{"compound": "CuAu-ordered GaAlAs2", "space_group": "P-4m2", "system": "+3% uniaxial strain along [100]", "method": "r2SCAN+D4", "electron effective mass [m_0]": 0.16}
{"compound": "InAlO3", "space_group": "R3c", "system": "+3% biaxial strain in the (0001) plane", "method": "PBE+D3", "electron effective mass [m_0]": 0.24}
{"compound": "cubic sodium thioantimonate", "method": "LAK", "electron effective mass [m_0]": 0.92}
{"compound": "silica (SiO2)", "space_group": "No. 5", "system": "biaxial ε_∥ = +1.5%, (001) plane", "observed": "SiO2 (amorphous): electron mass = 0.5 m_e (film, tunnelling effective mass, thermally grown thin oxide, Fowler-Nordheim tunnelling)", "method": "GLLB-SC", "electron effective mass [m_0]": 0.64}
{"compound": "Li2NbBiO6", "space_group": "No. 146", "method": "DFT-LDA", "electron effective mass [m_0]": 0.61}
{"compound": "Cs2O", "space_group": "R-3m", "method": "DFT (PBE)", "electron effective mass [m_0]": 0.38}
{"compound": "Ag2GaAlO4", "space_group": "C2/m", "method": "DFT (PBEsol)", "remark": "doubtful: the gap is so narrow that the bands may be inverted", "electron effective mass [m_0]": 0.25}
{"compound": "ordered Sn0.125Si0.875C", "space_group": "No. 6", "method": "GFN1-xTB (tight binding)", "electron effective mass [m_0]": 0.54}
{"compound": "Sr2TiZrO6", "space_group": "P4/mmm", "system": "on the lattice of Ca2TiZrO6", "method": "DFT (r2SCAN)", "electron effective mass [m_0]": 0.62}
{"compound": "Rb2AgTaS4", "space_group": "No. 70", "system": "cell parameters taken from Cs2AgTaS4", "method": "DFT (PBEsol)", "remark": "doubtful", "electron effective mass [m_0]": 1.40}
{"compound": "In2Ga3Sc3N8", "space_group": "No. 6", "method": "DFT (PBEsol)", "electron effective mass [m_0]": 0.22}
{"compound": "ordered Mo0.5W0.5O3", "space_group": "No. 38", "system": "biaxial ε_∥ = -1.6%, (001) plane", "method": "DFT (r2SCAN)", "remark": "doubtful: the result may have an error that comes from the set-up or the analysis", "electron effective mass [m_0]": 0.48}
{"compound": "HfTiN2F2", "space_group": "P-4m2", "method": "DFT (PBEsol)", "remark": "doubtful", "electron effective mass [m_0]": 2.88}
{"compound": "SnSi2O6", "space_group": "C2", "system": "+1.2% biaxial strain in the (100) plane", "method": "revPBE+D3(BJ)", "electron effective mass [m_0]": 0.59}
{"compound": "ordered In0.625Al0.375N", "space_group": "No. 156", "system": "cell parameters taken from Ga5Al3N8", "method": "r2SCAN+rVV10", "electron effective mass [m_0]": 0.22}
{"compound": "Al2NP", "space_group": "P-4m2", "method": "DFT (PBEsol)", "electron effective mass [m_0]": 0.33}
{"compound": "In2GeHfO7", "space_group": "No. 8", "system": "biaxially strained by +3% in the (001) plane, cell otherwise fixed", "method": "DFT (PBEsol)", "electron effective mass [m_0]": 0.35}
{"compound": "MgCdSSe", "space_group": "P3m1", "system": "+2.4% uniaxial strain along [11-20]", "method": "GLLB-SC", "electron effective mass [m_0]": 0.21}
{"compound": "manganese chloride (MnCl2)", "space_group": "No. 12", "system": "biaxial ε_∥ = -3%, (001) plane", "method": "rev-vdW-DF2", "remark": "doubtful", "electron effective mass [m_0]": 1.95}
{"compound": "Pb2BiTaO6", "space_group": "Pmm2", "method": "r2SCAN+rVV10", "electron effective mass [m_0]": 0.54}
{"compound": "Y4Sc2InGaN8", "space_group": "No. 8", "system": "biaxial ε_∥ = -2.4%, (001) plane", "method": "DFT (r2SCAN)", "electron effective mass [m_0]": 0.32}
{"compound": "ordered Ge0.25Si0.75", "space_group": "No. 8", "system": "+1% [100] uniaxial strain, lateral dimensions fixed", "method": "DFT-LDA", "remark": "doubtful", "electron effective mass [m_0]": 0.27}
{"compound": "Ba3Ti2SnO9", "space_group": "Cmmm", "system": "+1% biaxial strain in the (001) plane", "method": "DFT (PBE)", "remark": "doubtful", "electron effective mass [m_0]": 1.56}
{"compound": "Sc2BiO4I", "space_group": "No. 123", "method": "mBJ", "electron effective mass [m_0]": 1.02}